Computed values

perovskite SrTiO3 with 1 Hf for Ti in 4 formula units, (001) film at +3% biaxial strain, space group P2 by r2SCAN+rVV10 (remark: not checked against measurements; for one orientation of the dopants) => maximum deviation of oxygen from its ideal crystallographic position 0.31 Å